In-doped rocksalt AlN with 8.33% of the cation sites substituted, stress-free, one quasi-random Al44In4N48 cell; r2SCAN meta-GGA (remark: not checked against measurements); a-axis lattice constant: 4.105 Å